First-principles data

At the r2SCAN+rVV10 level, an unsupported 6-cation-layer (011) slab cleaved from ferroelectric o-HfO2 (Pca21) (polar axis c, bare) (remark: not checked against measurements; it may have no barrier to the lower form; only metastable) shows a distance between cation planes 1 and 2, counting from the positively polarised side of 1.708 Å, a distance between cation planes 2 and 3, counting from the positively polarised side of 1.836 Å, a distance between cation planes 3 and 4, counting from the positively polarised side of 1.678 Å, a distance between cation planes 4 and 5, counting from the positively polarised side of 1.979 Å and a distance between cation planes 5 and 6, counting from the positively polarised side of 1.481 Å.
At the r2SCAN+rVV10 level, a free-standing (101) film of 3 cation layers cut from tetragonal (P42/nmc) Hf0.5Zr0.5O2 (indexed on a 3.6 × 3.6 × 5.2 Å cell, Hf and Zr in alternate planes, with 4 H2O taken up on each face per 45 Å² cell) (remark: not checked against measurements; it may have no barrier to the lower form; sensitive to the arrangement of H; only metastable) shows an interlayer spacing between cation layers 1 and 2 (numbered from the surface with the higher vacuum level) of 2.994 Å and an interlayer spacing between cation layers 2 and 3 (numbered from the surface with the higher vacuum level) of 2.998 Å.
At the r2SCAN+rVV10 level, a free-standing (100) film of 6 cation layers cut from antipolar orthorhombic (Pbca) ZrO2 (indexed on a 10.1 × 5.3 × 5.1 Å cell, with 1 × (O added as a peroxide) on each face per 27 Å² cell) (remark: not checked against measurements) shows a d_1,2 (cation layers numbered from the surface, mean of both surfaces) of 2.564 Å, a d_2,3 (cation layers numbered from the surface, mean of both surfaces) of 2.703 Å and a d_3,4 (cation layers numbered from the surface, mean of both surfaces) of 2.338 Å.